MgIrNiIn [F-43m, No. 216] / PBEsol+DMFT / largest lasting moment of a d shell in the paramagnet: 0.115 μB / largest instantaneous moment of a d shell: 0.934 μB / mass enhancement of the quasiparticles: 1.277
Fe4CoGa2 [R-3m, No. 166] / PBEsol+DMFT / largest lasting moment of a d shell in the paramagnet: 1.912 μB / largest instantaneous moment of a d shell: 2.382 μB
NbSe2Cl2, two-dimensional structure, uniaxially strained in-plane by -1%, normal to a shortest lattice vector / PBEsol+DMFT / largest lasting moment of a d shell in the paramagnet: 0.000 μB / largest instantaneous moment of a d shell: 1.578 μB
Ni2SSe2 [R-3m] / PBEsol+DMFT / largest lasting moment of a d shell in the paramagnet: 0.117 μB / largest instantaneous moment of a d shell: 1.043 μB / mass enhancement of the quasiparticles: 1.252
PbNiBiF [P4/nmm, No. 129], uniaxial [001] strain of +1.5%, laterally clamped / PBEsol+DMFT / largest lasting moment of a d shell in the paramagnet: 0.137 μB / largest instantaneous moment of a d shell: 0.982 μB / mass enhancement of the quasiparticles: 1.435
VAu2 [Cmcm, No. 63], -1% isotropic strain within the (001) plane / PBEsol+DMFT / largest lasting moment of a d shell in the paramagnet: 2.188 μB / largest instantaneous moment of a d shell: 2.718 μB
Pd3Pb [Pm-3m] / PBEsol+DMFT / largest lasting moment of a d shell in the paramagnet: 0.011 μB / largest instantaneous moment of a d shell: 0.663 μB / mass enhancement of the quasiparticles: 1.031
Nb2C3 [Cmcm, No. 63] / PBEsol+DMFT / largest lasting moment of a d shell in the paramagnet: 0.090 μB / largest instantaneous moment of a d shell: 1.664 μB / mass enhancement of the quasiparticles: 1.051
LaNi2N4 [I41/a, No. 88] / PBEsol+DMFT / largest lasting moment of a d shell in the paramagnet: 0.043 μB / largest instantaneous moment of a d shell: 1.081 μB / mass enhancement of the quasiparticles: 1.051
Hf3MnCo2 [P-3m1, No. 164] / PBEsol+DMFT / largest lasting moment of a d shell in the paramagnet: 0.503 μB / largest instantaneous moment of a d shell: 1.780 μB / mass enhancement of the quasiparticles: 1.532
Ni3N [P6322, No. 182], ε_biax = +3% in the (10-10) plane, all other strains zero / PBEsol+DMFT / largest lasting moment of a d shell in the paramagnet: 0.123 μB / largest instantaneous moment of a d shell: 1.078 μB / mass enhancement of the quasiparticles: 1.627
Ti2Nb2CrN5 [R3m] / PBEsol+DMFT / largest lasting moment of a d shell in the paramagnet: 2.266 μB / largest instantaneous moment of a d shell: 2.659 μB
IrNiSi [P4/nmm, No. 129] / PBEsol+DMFT / largest lasting moment of a d shell in the paramagnet: 0.084 μB / largest instantaneous moment of a d shell: 0.985 μB / mass enhancement of the quasiparticles: 1.149
cubic BaNbO3 / PBEsol+DMFT / largest lasting moment of a d shell in the paramagnet: 0.209 μB / largest instantaneous moment of a d shell: 1.488 μB / mass enhancement of the quasiparticles: 1.252
Ta4CrW3N4 [I4mm, No. 107], +1.5% isotropic strain within the (001) plane / PBEsol+DMFT / largest lasting moment of a d shell in the paramagnet: 0.116 μB / largest instantaneous moment of a d shell: 1.843 μB / mass enhancement of the quasiparticles: 1.056
MnNiZn6 [I4/mmm], at 6 GPa / PBEsol+DMFT / largest lasting moment of a d shell in the paramagnet: 1.839 μB / largest instantaneous moment of a d shell: 2.526 μB / mass enhancement of the quasiparticles: 2.761